Lu3Sc3P2As3Sb (Cm); HSE06; ΔEf: -1.56 eV atom⁻¹
CdSnP2 (P-4m2); LDA (remark: doubtful: it includes the strain energy of another functional's geometry); ΔEf: -0.06 eV atom⁻¹; vs experimental value: CdSnP2 (I-42d): formation enthalpy = -89.8 kJ/mol
Mn3GeTe4 (I-42m); r2SCAN (remark: not the ground state); ΔEf: -0.35 eV atom⁻¹
CrAl3 (I4/mmm); r2SCAN; ΔEf: -0.21 eV atom⁻¹; vs experimental value: CrAl3 (phase not stated): formation enthalpy = -12 kcal/mol (298 K)
PtNi3Cu2 (P-3m1); r2SCAN+rVV10; ΔEf: -0.04 eV atom⁻¹
ordered Sn2.5Ge1.5C (R3m); PET-OMAD-S (machine-learned potential); ΔEf: 0.54 eV atom⁻¹
MgGeTl2In2O8 (Cm); SevenNet-0 (machine-learned potential); ΔEf: -1.38 eV atom⁻¹
Y5NiTe4 (I4/m); LDA (remark: doubtful: it includes the strain energy of another functional's geometry); ΔEf: -1.22 eV atom⁻¹
ScBiSe3 (P21/m); r2SCAN; ΔEf: -1.18 eV atom⁻¹
HgCu5 (P-62m); r2SCAN; ΔEf: 0.10 eV atom⁻¹
KBeP (P63/mmc); optPBE-vdW; ΔEf: -0.54 eV atom⁻¹
Ti3Co2Cu (P4/mmm); r2SCAN; ΔEf: -0.21 eV atom⁻¹
Sb3S4 (R-3m); r2SCAN+rVV10; ΔEf: -0.20 eV atom⁻¹
Hf3Zr3PdSb2 (P-62m); HSE06 (remark: doubtful: it includes the strain energy of another functional's geometry); ΔEf: -0.71 eV atom⁻¹
NaTlO (Pmmn); r2SCAN; ΔEf: -1.10 eV atom⁻¹
Cu3In (Fm-3m); RPA@r2SCAN; ΔEf: -0.02 eV atom⁻¹
CuCr2SnO6 (R3); r2SCAN; ΔEf: -1.83 eV atom⁻¹
Sc2InGaO6 (R3), R3 ordering, 33% unlike pairs; MACE-MPA-0 (machine-learned potential); ΔEf: -2.68 eV atom⁻¹
LiP2VS6 (P2/c); r2SCAN+D3(BJ) (remark: not the ground state); ΔEf: -0.83 eV atom⁻¹
YCuZnAl2 (I4mm); PET-OMat-S (machine-learned potential); ΔEf: -0.44 eV atom⁻¹
CaCuAs (P63/mmc); PET-MAD-S 1.6 (machine-learned potential); ΔEf: -0.96 eV atom⁻¹
NbSeS (P-3m1), P-3m1 ordering, 12% unlike pairs; LDA (remark: doubtful: it includes the strain energy of another functional's geometry); ΔEf: -1.03 eV atom⁻¹
InAl4AsPSb3 (Cm); MS2 (remark: doubtful: it includes the strain energy of another functional's geometry); ΔEf: -0.32 eV atom⁻¹
Au2CdGeSe4 (Amm2); MACE-MPA-0 (machine-learned potential); ΔEf: -0.17 eV atom⁻¹
Pt5Al6 (Immm); AM05 (remark: doubtful: it includes the strain energy of another functional's geometry); ΔEf: -0.92 eV atom⁻¹
Ca2NiLi3Ga4 (P-4m2); r2SCAN+rVV10; ΔEf: -0.29 eV atom⁻¹
ordered Hg0.25Zn0.75Se (I-42m); HSE06; ΔEf: -0.72 eV atom⁻¹
Co3PdGe4 (C2/m); r2SCAN+rVV10; ΔEf: -0.11 eV atom⁻¹
Ca2CdO3 (P-3m1); RPA@r2SCAN (remark: doubtful: it includes the strain energy of another functional's geometry); ΔEf: -2.59 eV atom⁻¹
ordered SiS0.5Se1.5 (C2/m), C2/m ordering, 0% unlike pairs; r2SCAN+D3(BJ); ΔEf: -0.57 eV atom⁻¹
Y3MoO6 (R-3); PBEsol (remark: doubtful: a missing or small moment may come from starting with too little spin, or none); ΔEf: -3.08 eV atom⁻¹
C12H4I4Te2S4 (P-1); rVV10; ΔEf: 0.19 eV atom⁻¹